optB88-vdW//rev-vdW-DF2 predicts that the reaction HCOOH* → HCO* + OH* on Ru(0001) precovered with 1.3 dmbd per nm² (1.59 nm² cell, dmbd: 2,3-dimethylbutadiene) (remark: the same calculation in rev-vdW-DF2 missed its lab check on clean surfaces' barriers; any barrier to entering the layer is left out) has an energy of the activated complex relative to the reactant in the gas phase of -0.68 eV.